DFT results

compound	space group	method	result
SbIn3Te6	P21/m	SevenNet-l3i5+D3(BJ) (machine-learned potential)	Voigt–Reuss–Hill shear modulus 10.37 GPa; isotropic Young's modulus in the Voigt–Reuss–Hill (VRH) scheme 27.39 GPa; Hill-averaged Poisson ratio 0.321; speed of sound (longitudinal, polycrystalline) 2.476 km/s; transverse sound velocity vt of the polycrystalline aggregate 1.272 km/s; Debye characteristic temperature from elastic data 133.7 K
elpasolite Cs2NaYbF6	-	GGA-PBEsol	static dielectric constant 8.3
CaYAg2Sn2	P-3m1	GGA-PBEsol	formation energy from the elements -0.59 eV/atom
Rb4Te3Se	Pm	r²SCAN	formation energy from the elements -1.04 eV/atom